According to r2SCAN meta-GGA, HgGaAlS3Se [P1, No. 1] (-3% (010) biaxial strain) has a lowest zone-center optical phonon frequency (negative if imaginary) of 49.93 cm-1, a ⟨ε∞⟩ of 6.157 and a directionally averaged long-wavelength refractive index of 2.481.